{"formula": "intermetallic TiTaCu(100) slab", "sg": "P4/nmm, no. 129", "case": "9.5 Å thick film", "xc": "HSEsol", "density of states within about 0.2 eV of the Fermi level [states/eV per atom]": 0.677}
{"formula": "intermetallic SmNi4Sn2", "sg": "I4/mcm, no. 140", "xc": "GGA-PBEsol", "lattice constant a [Å]": 7.629, "lattice constant c [Å]": 7.772, "density [g/cm³]": 9.141, "mean distance to the nearest neighbour [Å]": 2.576, "shortest distance between two atoms [Å]": 2.486}
{"formula": "SrAu4Sb", "sg": "F-43m", "case": "neutral Sr vacancy, 24-atom cell, from the pure elements", "xc": "MACE-MPA-0 (machine-learned potential)", "formation energy [eV]": 2.9}
{"formula": "UAsS(001) slab", "sg": "P4/nmm, no. 129", "case": "7.9 Å thick film", "xc": "GGA-PBEsol", "mean distance to the nearest neighbour [Å]": 2.751, "distance between the film's outermost nuclei [Å]": 5.972, "shortest distance between two atoms [Å]": 2.687}
{"formula": "CuIn2AsS2", "sg": "I-4m2, no. 119", "xc": "GGA-PBEsol", "lowest optical phonon at the zone centre (negative if imaginary) [cm⁻¹]": 44.11}
{"formula": "CoPd2", "sg": "Immm", "case": "(001) surface, 12.1 Å film", "xc": "AM05", "density of states within about 0.2 eV of the Fermi level [states/eV per atom]": 1.207, "spin polarisation near the Fermi level [%]": -78.98, "largest spin moment on one atom [μB]": 2.071}
{"formula": "intermetallic NbW6Al", "sg": "C2/m, no. 12", "xc": "HISS", "density of states within about 0.4 eV of the Fermi level [states/eV per atom]": 0.403}
{"formula": "GeSbTe", "sg": "Pnna, no. 52", "case": "2D form, 2L", "xc": "r²SCAN+D3(BJ)", "remark": "doubtful", "hole mass (harmonic mean over directions) [m_e]": 0.896}